Calculated properties

bare Ru(0001), reaction [C5H14NSi]* + HfCp(NMe2)3 → NMe2* + [C5H14NSi]Hf(C5H5)(NMe2)2* (HfCp(NMe2)3 = (cyclopentadienyl)tris(dimethylamido)hafnium) at a full inhibitor layer of (dimethylamino)trimethylsilane (bound by SiMe3(NMe2) → SiC5H14N* + ½ H2; 1.9 per nm²), 1.57 nm² cell, gas at 10 Pa by transition-state theory on rev-vdW-DF2//r2SCAN+rVV10 (remark: not checked against measurements; from a constrained structure, not a true saddle; with estimated vibrations) -> log10 of the rate constant from the adsorbed state in s⁻¹ at 250 °C -16.7
4H-SiC, O–B complex (O<sub>C</sub>–B<sub>C</sub>), 4H polytype, charge 0, spin 1/2, on the hexagonal site of C and the quasi-cubic site of C, about Cs symmetry, nucleus: Si with 4 C at 1.86 to 1.90 Å, 3.09 Å from the atom with the most spin, mean of 2 alike by DD-PBE0 on HSE06 geometries (remark: the isotropic part lacks core polarization) -> isotropic HFCC of ²⁹Si -29.1 MHz, axial component b of the ²⁹Si hyperfine tensor (A∥ = a + 2b) -1.15 MHz